Compound  System  Functional  Remark  Result
reaction Ru(chd)(CO)3* → Ru(cyclo[CH2CHCHCHCHCH])(CO)3* + H* on Ru(0001) precovered with 7.5 NH per nm²  1.59 nm² cell, chd: 1,3-cyclohexadiene  optB88-vdW//rev-vdW-DF2  the same calculation in rev-vdW-DF2 missed its lab check on clean surfaces' barriers; a lower path, on which other bonds change too, may exist  activation barrier from the adsorbed reactant 1.74 eV; energy of the transition state relative to the gas-phase reactant -0.95 eV; energy of the transition state less that on the clean surface, both relative to the gas 1.91 eV
reaction Mo(CH3C(CH2)(CH3)N)((CH3)3CN)(N(CH3)2)2* → Mo((CH3)3CN)(N(CH3)2)2* + CH3C(CH2)(CH3)N* on Mo(321)  -  optB88-vdW//rev-vdW-DF2  the same calculation in rev-vdW-DF2 missed its lab check  activation barrier from the adsorbed reactant 0.92 eV
BF2* → BF* + F* on Ir(111)  -  rev-vdW-DF2  this method missed its lab check  activation barrier from the adsorbed reactant 0.96 eV
the reaction C2H2* → CHC* + H* on Rh(111)  -  RPBE//rev-vdW-DF2  -  activation barrier from the adsorbed reactant 1.09 eV; energy of the transition state relative to the gas-phase reactant -1.00 eV
SiH2F2* dissociation to SiHF2* and H* on NiSi(010) with mixed Ni/Si termination (indexed with b < a < c)  -  r2SCAN+rVV10//rev-vdW-DF2  the same calculation in rev-vdW-DF2 missed its lab check  activation barrier from the adsorbed reactant 0.21 eV; energy of the transition state relative to the gas-phase reactant -0.85 eV